| Compound | Space group | System | Method | Remark | Theoretical VBM–CBM gap [eV] | experiment |
|---|---|---|---|---|---|---|
| BeSb₂ | I4₁/amd | - | r2SCAN+rVV10 | - | 0.0 | - |
| Ba3RhNb4O15 | P4/mbm | - | r2SCAN | - | 0.0 | - |
| CuCaO₂ | I4₁/amd | - | r2SCAN+U | - | 1.8 | CuCaO2 (P4/mmm): band gap = 1.5 eV |
| Zn₄AsSe₂I | I4̄2m | - | r2SCANh | - | 2.1 | - |
| Ir₆GaPt₂Cu₃S₁₆ | I4̄2m | - | HSE06 | - | 1.3 | - |
| K2Se2O7 | C2 | - | r2SCAN | - | 4.0 | - |
| MnCa₂GeO₆ | P2₁/c | - | HSE06 | - | 2.7 | - |
| Zn₃Ta₄ | P6/mmm | spin-paired calculation | r2SCAN | - | 0.0 | - |
| Ga₂Ti₂N | P6₃/mmc | - | r2SCAN | - | 0.0 | - |
| AgMnFeO4 | P2/c | - | r2SCANh | - | 1.9 | - |
| BiSr₃O₅ | P1 | - | r2SCAN | - | 2.2 | - |
| ScSi3 | Imma | - | r2SCAN | - | 0.0 | - |
| Tm₃LaSe₃S₃ | I2₁3 | - | HSE06 | 4f levels left out | 2.9 | - |
| Ge₃As₂Se₃ | C2 | - | r2SCAN+rVV10 | - | 1.1 | - |
| ZrCoAs | F-43m | - | r2SCAN | - | 1.4 | - |
| ScInSe3 | F222 | - | r2SCAN+rVV10 | - | 0.9 | - |
| ZnVC | I4/mmm | - | r2SCAN | - | 0.0 | - |
| InWN3 | Cmme | - | HSE06 | - | 1.9 | - |
| BeBaB₅ | P4mm | - | r2SCAN | - | 0.0 | - |
| ReIr₂O₆ | P4₂/mnm | - | PBEsol | - | 0.0 | - |
| Bi₃LuO₆ | R3̄ | - | HSE06 | - | 3.6 | - |
| Ti3Si | I-4 | - | r2SCAN | - | 0.0 | - |
| MnMoSb₂ | Cm | - | r2SCAN+rVV10 | - | 0.0 | - |
| MoW₂O₇ | P2₁ | - | r2SCAN | - | 0.0 | - |
| AuGeP | P2₁/c | - | HSE06 | - | 0.7 | - |
| HoNiPb5 | Pm | - | r2SCAN | 4f levels left out | 0.0 | - |
| Fe₃ZrSc₂Ge₃ | Pnma | - | PBEsol | - | 0.0 | - |
| Al3C2N | P3m1 | - | r2SCAN | - | 1.3 | - |
| Mo₂MgCaN₄ | P3̄m1 | - | r2SCAN | - | 0.5 | - |
| NiO | P63/mmc | - | HSE06 | - | 4.4 | NiO (rock salt, Fm-3m): band gap = 3.7 eV |
| CaBa₃GeN₄ | P1̄ | - | r2SCAN | - | 1.1 | - |
| Bi₂Ti₂Ba | I4/mmm | - | r2SCAN | - | 0.0 | - |